- OSiMe3- and OH-terminated amorphous SiO$_{2}$ (2.1 and 2.1 per nm², respectively), surface C atom (bonded to 3 H, and to O of the adsorbate; level with the adsorbate-free surface's top heavy atom) beside reacted O3 (turned into CH3O3 (with CH3 from the slab, on Si)), at a coverage of 0.69/nm²: HSE06 ΔSCF on r2SCAN+rVV10 geometries (remark: its lab check passed, but had no case like this; one small patch, and a learned potential made the glass; the surface is metastable, as it has a lower form; other products may be lower) C 1s core ionization energy (relative to the vacuum level of the surface with no adsorbate, calibrated using one experimental peak) 291.20 eV